DFT results

With DFT-r2SCAN, we obtain for TaMn2Pt9 (P4/mmm, tetragonal) a volume of 15 Å³ per atom.